Calculated properties

formula	space group	system	method	remark	vacuum work function [eV]
Ni6 Rh1 W1(100) surface	I4/mmm	5.5 Å thick film	r²SCAN	doubtful	4.85